DFT results

| formula | case | method | remark | doublet–quartet electronic energy gap (E_D − E_Q) [eV] |
|---|---|---|---|---|
| gaseous WF(OH)⁻ | quartet, anion of: fluoro(hydroxo)tungsten | B2GP-PLYP-D3(BJ)//ωB97X-D3(BJ) | the doublet is spin-contaminated, so the true gap may differ much | 0.30 |
| gaseous Ru(acac)2⁺ | quartet, cation of: bis(acetylacetonato)ruthenium | r2SCAN-D4//ωB97X-D3(BJ) | an electronic state is unsure | 0.65 |
| gaseous Co(NMe2)⁺ | quartet, cation of: (dimethylamido)cobalt | PBE0-D3(BJ)//ωB97X-D3(BJ) | the doublet is spin-contaminated, so the true gap may differ much | 0.31 |
| gaseous WCp | name: (cyclopentadienyl)tungsten | B2GP-PLYP-D3(BJ)//ωB97X-D3(BJ) | the doublet is spin-contaminated, so the true gap may differ much; a ground state's spin is unsure; a structure keeps a stray imaginary mode | 0.26 |
| gaseous Mo(dmae)2⁺ | quartet, cation of: bis(2-dimethylaminoethoxo)molybdenum | ωB97M-V//ωB97X-D3(BJ) | the doublet is spin-contaminated, so the true gap may differ much | 0.51 |
| gaseous ReO(NH2)⁺ | quartet, cation of: amidooxorhenium | r2SCAN-D4//ωB97X-D3(BJ) | - | 0.58 |
| gaseous MoCl3(OiPr)⁻ | quartet, anion of: trichloro(isopropoxo)molybdenum | r2SCAN-D4//ωB97X-D3(BJ) | the doublet is spin-contaminated, so the true gap may differ much | 0.58 |
| gaseous TiCpCl⁻ | quartet, anion of: chloro(cyclopentadienyl)titanium | B2GP-PLYP-D3(BJ)//ωB97X-D3(BJ) | the doublet is spin-contaminated, so the true gap may differ much; a ground state's spin is unsure | 0.50 |